HSE06 hybrid DFT run on monoclinic cesium trifluoromethanolate [P2_1/c], N incorporated on the O sublattice (N_O), sublattice concentration 1/4 (remark: doubtful: two programs disagree under PBEsol) finished: a-axis length = 6.140 Å, unit-cell edge length b = 7.954 Å, lattice constant c = 9.541 Å, relative change in volume per atom = 1.287 %
r2SCAN meta-GGA run on tetragonal LiBaNb2O6 [P4/mmm] finished: a-axis length = 5.680 Å, lattice constant c = 4.032 Å, mass per unit volume = 5.438 g cm⁻³, mean distance to the closest neighbouring atom = 2.176 Å, Li–neighbour distance averaged over the 12 closest atoms = 2.847 Å
r2SCAN meta-GGA run on beta-carborundum, Cd incorporated on the Si sublattice (Cd_Si), sublattice concentration 1/27 finished: a-axis length = 4.383 Å, mean distance between the dopant and its 4 nearest neighbours = 2.157 Å, relative change in volume per atom = 1.851 %
r2SCAN meta-GGA run on Sc3Co8Sn [P3m1], Fe substituting for Co (site 1 of 4), 1 in 24 finished: a-axis length = 4.883 Å, lattice constant c = 8.017 Å, mean distance between the dopant and its 6 nearest neighbours = 2.453 Å, relative change in volume per atom = 0.210 %
DFT (PBEsol) run on orthorhombic AgMnTiS4 [Imma], Cu incorporated on the Ag sublattice (Cu_Ag), sublattice concentration 1/4 finished: a-axis length = 6.994 Å, unit-cell edge length b = 7.142 Å, lattice constant c = 9.982 Å, mean distance between the dopant and its 4 nearest neighbours = 2.245 Å, relative change in volume per atom = -2.461 %
r²SCAN+D3(BJ) run on ZrTe2S6 [C2/m] finished: a-axis length = 12.05 Å, unit-cell edge length b = 3.743 Å, lattice constant c = 10.60 Å
r2SCAN meta-GGA run on TaNbP2 [Pc], Si substituting for P (next to 1 Nb and 5 Ta), 1 in 16 finished: a-axis length = 4.725 Å, unit-cell edge length b = 9.448 Å, lattice constant c = 6.173 Å, mean distance between the dopant and its 6 nearest neighbours = 2.568 Å, relative change in volume per atom = 0.402 %
r2SCAN meta-GGA run on Au3Ag9Sn4 [P3m1] finished: a-axis length = 3.070 Å, lattice constant c = 38.27 Å